Simulation summary

| Compound | Space group | System | Functional | Remark | Result |
|---|---|---|---|---|---|
| In2SeS2 | I4_1md | holes | r2SCAN+SOC | - | thermoelectric power (TEP) at 600 K with doping of 1e+18 per cubic centimetre 764 μV K⁻¹; thermoelectric power (TEP) at 600 K with doping of 1e+19 per cubic centimetre 566 μV K⁻¹; thermoelectric power (TEP) at 600 K with doping of 1e+20 per cubic centimetre 369 μV K⁻¹; thermoelectric power (TEP) at 600 K with doping of 1e+21 per cubic centimetre 182 μV K⁻¹ |
| AgPtAsS2 | Cmc2_1 | - | DFT (r2SCAN) | - | high-frequency dielectric constant 15.9; ionic permittivity 3.30; index of refraction 3.99; birefringence 0.380; optical reflectivity at photon energies below E_g 0.359; electronic polarizability 19.3 Å³ per formula unit |
| ZrAsO4 | Cm | - | DFT (r2SCAN) | - | Fröhlich α (electrons) 2.95; binding energy of the electron polaron 223 meV; hole Fröhlich parameter α_h 5.17; hole polaron binding energy 405 meV; effective longitudinal optical phonon frequency 72 meV |
| Zr3GeO8 | I-42m | holes | PBEsol on HSE06 bands+SOC | The power factor isn't converged with the carriers' mesh of wavevectors | m*_DOS (all valleys, 300 K) 3.4 m0; effective density of states N_eff at 300 K 16 ×10¹⁹ per cm³; model-predicted Seebeck coefficient α at a doping level of 1e18 cm⁻³ and T = 300 K 610 μV K⁻¹; calculated maximum power factor S²σ at T = 300 K 5.4 μW/(cm K²); high-frequency dielectric constant 4.50; static dielectric constant 23.9 |